First-principles data

Crystal; System; Method; Remark; Result
TiN(111) slab capped by a complete O plane in place of the next N plane, with one O–H bond per three capping O atoms; "F atom (in HF, which has no bond to the surface; bonded to H; donating an H bond to O) of reacted ClF3 (split into Cl (on Ti), 2 × F (on Ti) and HF (with H from the slab, with no bond to the surface)), coverage 1.08 per nm²"; PBEsol ΔSCF on r²SCAN+rVV10 geometries; "its lab check passed, but had no case like this; an idealized termination; other products may be lower"; F 1s binding energy (referenced to the Fermi level, calibrated to one measured line) 685.43 eV
AlN(0001) with NH2 (θ = 3/4) and NH3 (θ = 1/4) coadsorbed on separate top-layer Al atoms; "F atom (bonded to Al of the surface; accepting an H bond from N) of reacted XeF2 (split into Xe (with no bond to the surface), F (with no bond to the surface) and F (on Al)), coverage 1.00 per nm²"; r²SCAN ΔSCF on r²SCAN+rVV10 geometries; "its lab check passed, but had no case like this; the slab has an unscreened polarization field; the slab's own field lowers the top's lines by roughly 0.55 eV against the substrate's; other products may be lower"; F 1s binding energy (referenced to the vacuum level of the adsorbate-free surface, calibrated to one measured line) 688.81 eV
pristine RuAl(110); F atom (bonded to Al and Ru of the surface) of reacted WF6 (split into F4W (on Al and Ru) and 2 × F (on Al and Ru)), coverage 1.00 per nm²; r²SCAN ΔSCF on r²SCAN+rVV10 geometries; "its lab check passed, but had no case like this; other products may be lower"; F 1s binding energy (referenced to the Fermi level, calibrated to one measured line) 684.22 eV
bare Ir(111); "F atom (bonded to Ti; one of 2 alike) of intact adsorbed TiF4, coverage 0.98 per nm²"; PBEsol ΔSCF on r²SCAN+rVV10 geometries; its lab check passed, but had no case like this; F 1s binding energy (referenced to the Fermi level, calibrated to one measured line) 683.33 eV
amorphous Al2O3 with a surface fluorine density of 7.2 nm⁻²; "surface F atom (bonded to 2 Al; 0.1 Å above the adsorbate-free surface's top heavy atom) beside intact adsorbed WF6, coverage 0.90 per nm²"; PBEsol ΔSCF on r²SCAN+rVV10 geometries; "its lab check passed, but had no case like this; one small patch, and a learned potential made the glass; the surface is metastable, as it has a lower form; a bond of the surface opens"; F 1s binding energy (referenced to the vacuum level of the adsorbate-free surface, calibrated to one measured line) 692.95 eV
O(2×1)/Mo(110) with threefold-hollow adsorption at θ_O = 0.5; "F atom (bonded to Mo; F-Mo 1.84 Å; one of 2 alike) of intact adsorbed MoF6, coverage 0.89 per nm²"; RPBE ΔSCF on r²SCAN+rVV10 geometries; "its lab check passed, but had no case like this; partly dissociated, with a bond stretched by over 18%; at best metastable, as a reacted form is lower; a bond of the surface opens"; F 1s binding energy (referenced to the Fermi level, calibrated to one measured line) 683.78 eV
bare monoclinic-phase HfO2 (-111) substrate; F atom (bonded to 3 Hf of the surface) of reacted ClF3 (split into ClF (on O) and 2 × F (on Hf)), coverage 0.76 per nm²; PBEsol ΔSCF on r²SCAN+rVV10 geometries; "its lab check passed, but had no case like this; other products may be lower"; F 1s binding energy (referenced to the vacuum level of the adsorbate-free surface, calibrated to one measured line) 690.70 eV
clean cubic TaN(100) in a distorted geometry; "F atom (in C4F6; bonded to C; F-C 1.29 Å; one of 2 alike) of reacted octafluorocyclobutane (split into C4F6 (on Ta) and 2 × F (on Ta)), coverage 0.65 per nm²"; r²SCAN ΔSCF on r²SCAN+rVV10 geometries; "its lab check passed, but had no case like this; the thin slab distorts; the surface is metastable, as it has a lower form; the slab is probably too thin, so it may be 0.4 eV off; other products may be lower"; F 1s binding energy (referenced to the Fermi level, calibrated to one measured line) 689.24 eV
Ru(0001) surface with a 1/4 ML p(2×2) oxygen adlayer in hcp hollow sites; "F atom (in a molecule with no bond to the surface; bonded to Cl; F-Cl 1.67 Å) of intact adsorbed ClF3, coverage 0.99 per nm²"; PBEsol ΔSCF on r²SCAN+rVV10 geometries; "its lab check passed, but had no case like this; partly dissociated, with a bond stretched by over 18%; at best metastable, as a reacted form is lower; a charge-transfer final state, so the main line may lie higher"; F 1s binding energy (referenced to the Fermi level, calibrated to one measured line) 683.69 eV
amorphous SiO2 with 4.1 OH per nm²; "F atom (in a molecule with no bond to the surface; bonded to C; F-C 1.36 Å; one of 2 alike) of intact adsorbed hexafluorobutadiene, coverage 0.69 per nm²"; HSE06 ΔSCF on r²SCAN+rVV10 geometries; "its lab check passed, but had no case like this; one small patch, and a learned potential made the glass; the surface is metastable, as it has a lower form"; F 1s binding energy (referenced to the vacuum level of the adsorbate-free surface, calibrated to one measured line) 693.09 eV
amorphous Al2O3 film on a monolayer of MoS2; "added F atom (bonded to 1 Al at 1.66 Å; 0.8 Å into the amorphous Al2O3 from the interface) at an O dangling bond (backed by one Al) with F in place of the O (charge 0; 0.8 Å into the amorphous Al2O3 from the interface) in a stack"; PBEsol ΔSCF on HSE06+D3(BJ) geometries; "atoms' shifts narrowly missed their lab check; one small model of the interface"; core-level F 1s binding energy (from the valence band maximum of monolayer MoS2, calibrated to one measured line) 683.97 eV
CoSi2(111) (bare, Si-Co-Si termination); "F atom (in BF2; bonded to B; one of 2 alike) of reacted BF3 (split into BF2 (on Co) and F (on Si)), coverage 0.91 per nm²"; RPBE ΔSCF on r²SCAN+rVV10 geometries; "its lab check passed, but had no case like this; other products may be lower"; F 1s binding energy (referenced to the Fermi level, calibrated to one measured line) 685.44 eV